DFT results

HSE06 on r2SCAN geometries run on a-InGaZnO (In:Ga:Zn = 3:1:1), O atom (bonded to 1 In and 2 Ga; 3.94 Å from the defect) at an O vacancy holding one H (charge +1; as H on metal; the missing O was bonded to 1 In and 2 Ga; nearest metals Ga at 1.9 Å, Ga at 2.2 Å, In at 2.8 Å, In at 3.4 Å and In at 3.5 Å) (remark: such values missed their lab check; a learned potential made the glass) finished: ¹⁷O quadrupolar coupling constant C_Q = 4.10 MHz
r²SCAN run on a-InGaZnO (In:Ga:Zn = 1:4:1), O atom (bonded to 1 In and 2 Ga; 3.30 Å from the defect) at interstitial H (charge -1; as H on metal; nearest metals Zn at 1.7 Å, Zn at 1.7 Å, Ga at 2.6 Å, Ga at 3.1 Å and In at 3.3 Å) (remark: such values missed their lab check; a learned potential made the glass; usually not the lowest form at this charge) finished: ¹⁷O quadrupolar coupling constant C_Q = 5.88 MHz, η (EFG) = 0.02
HSE06 on r2SCAN geometries run on amorphous Ga2O3, O atom (bonded to 3 Ga; 2.82 Å from the defect) at an O vacancy (charge 0; the missing O was bonded to 3 Ga; nearest metals Ga at 1.4 Å, Ga at 1.8 Å, Ga at 2.2 Å, Ga at 2.8 Å and Ga at 3.0 Å) (remark: such values missed their lab check; a learned potential made the glass) finished: ¹⁷O quadrupolar coupling constant C_Q = 4.00 MHz
r²SCAN run on amorphous In-Ga-Zn oxide (In:Ga:Zn = 2:1:1), O atom (bonded to 1 In, 1 Ga and 1 Zn; 3.13 Å from the defect) at interstitial H (charge +1; as a hydroxyl; nearest metals Ga at 2.3 Å, In at 2.6 Å, In at 2.8 Å, Ga at 3.1 Å and In at 3.2 Å) (remark: such values missed their lab check; a learned potential made the glass; includes a lasting rearrangement of the glass) finished: ¹⁷O quadrupolar coupling constant C_Q = 4.96 MHz, η (EFG) = 0.78
HSE06 on r2SCAN geometries run on a-InGaZnO (In:Ga:Zn = 1:1:4), O atom (bonded to 2 In and 2 Zn; 3.34 Å from the defect) at an O vacancy holding two H (charge 0; as two H on metals; the missing O was bonded to 1 In, 1 Ga and 2 Zn; nearest metals Ga at 1.8 Å, Zn at 2.1 Å, In at 2.4 Å, Zn at 2.6 Å and Ga at 3.3 Å) (remark: such values missed their lab check; a learned potential made the glass) finished: ¹⁷O quadrupolar coupling constant C_Q = 3.50 MHz
HSE06 on r2SCAN geometries run on amorphous In-Ga-Zn oxide (In:Ga:Zn = 5:1:3), O atom (bonded to 1 In, 1 Ga and 2 Zn; 3.31 Å from the defect) at interstitial H (charge -1; as a hydroxyl; nearest metals Ga at 2.3 Å, Zn at 2.4 Å, In at 2.7 Å, Zn at 2.8 Å and In at 2.9 Å) (remark: such values missed their lab check; a learned potential made the glass; it may ionize in a larger cell; metals trap two of the electrons, and in HSE06 such forms are almost never as stable as charge +1; includes a lasting rearrangement of the glass) finished: ¹⁷O quadrupolar coupling constant C_Q = 1.47 MHz
LAK on r2SCAN geometries run on a-InGaZnO (In:Ga:Zn = 2:3:1), O atom (bonded to 2 In and 1 Ga; to 2 In, 1 Ga and 1 Zn without the defect; 2.87 Å from the defect) at interstitial H (charge -1; as a hydroxyl; nearest metals Ga at 2.5 Å, In at 2.7 Å, In at 2.8 Å, In at 3.0 Å and Ga at 3.0 Å) (remark: such values missed their lab check; a learned potential made the glass; it may ionize in a larger cell; metals trap two of the electrons, and in HSE06 such forms are almost never as stable as charge +1) finished: ¹⁷O quadrupolar coupling constant C_Q = 5.36 MHz
HSE06 on r2SCAN geometries run on amorphous InGaO_x (In/Ga = 1/2), O atom (bonded to 3 Ga; 3.17 Å from the defect) at interstitial H (charge +1; as a hydroxyl; nearest metals Ga at 2.5 Å, Ga at 2.6 Å, Ga at 2.8 Å, Ga at 2.9 Å and In at 3.1 Å) (remark: such values missed their lab check; a learned potential made the glass; includes a lasting rearrangement of the glass) finished: ¹⁷O quadrupolar coupling constant C_Q = 6.10 MHz